First-principles data

Crystal & Space group & System & Functional & Remark & Result \\
\hline
Cu-Zn compound Cu$_5$Zn & P$\bar{3}$m1 & biaxial ε$_∥$ = +1.2%, (11$\bar{2}$0) plane & PBEsol & - & lattice constant a 2.568 Å; lattice constant c 12.59 Å; density 8.949 g/cm³; mean distance to the nearest neighbour 2.524 Å; shortest distance from Zn to its first shell of neighbours 2.524 Å; longest distance from Zn to its first shell of neighbours 2.622 Å \\
VTaSi2 & Pmmm & at 5 GPa & LDA & - & theoretical band gap 0.0 eV \\
Sb3In2GaSe6Te3 & - & sheet & PBEsol & doubtful & ionization potential 4.6 eV \\
AsClTi & P3m1 & - & PBE+D3(BJ) & doubtful & static dielectric constant 46 \\
lanthanum magnesium tin oxide (La$_2$MgSnO$_6$) & Fm$\bar{3}$m & pressure: 10 GPa & PBE & - & lattice constant a 7.886 Å; density 7.000 g/cm³; mean distance to the nearest neighbour 2.119 Å; mean distance from the Mg site to its 6 nearest neighbours 1.945 Å \\
ordered PdGe$_{0.5}$Si$_{0.5}$ & P4mm & - & MS2 & - & density of states within about 0.2 eV of the Fermi level 0.247 states/eV per atom; mean Fermi velocity 7.605 10⁵ m/s \\
BN$_2$Sc & R3 & - & LDA & doubtful: it includes the strain energy of another functional's geometry & formation energy -1.4 eV/atom \\
potassium scandium titanium oxide (KScTi$_2$O$_6$) & Pmm2 & pressure: 10 GPa & LAK & - & theoretical smallest direct gap 3.880 eV \\